compound	space group	system	theory	remark	result
4H-SiC	P63mc	vanadium (V, which isn't a vacancy) on Si's site next to interstitial H, 4H polytype, charge +2, C3v symmetry	PBEsol at r2SCAN's lattice	further local modes may be missing	length of the defect's H-C bond 1.104 angstrom
bixbyite indium oxide	-	C_{O}-H_{i} complex, charge +1, C1 symmetry	RPBE at r2SCAN's lattice	-	length of the defect's H-C bond 1.111 angstrom
cubic diamond (carbon)	-	H_{i}-H_{i} complex, charge 0, C3v symmetry	PBEsol at r2SCAN's lattice	-	length of the 2nd shortest H–C bond at the defect center 1.035 angstrom; d_min(H–C) at the defect 1.032 angstrom
HfO2	Pca21	C on O's site next to interstitial H, charge -1, at a 4-fold site of O, C1 symmetry	RPBE at r2SCAN's lattice	-	length of the defect's H-C bond 1.104 angstrom